First-principles data

| compound | space group | system | method | electronic density of states near the Fermi level (within about 0.2 eV) [states/eV per atom] |
|---|---|---|---|---|
| SrNiSiN | P4/nmm, tetragonal | (100)-oriented surface, 5.6 Å thick film | DFT-HSE06 | 0.316 |